Crystal & Theory & Remark & Longest Al-H bond length within the adsorbate [Å] \\
\hline
AlH2(EtCp) adsorbed on Al-terminated Ni2Al3(10-11) & rev-vdW-DF2 & an adsorbate's ring lies on the surface, and has nearly left its metal & 1.74 \\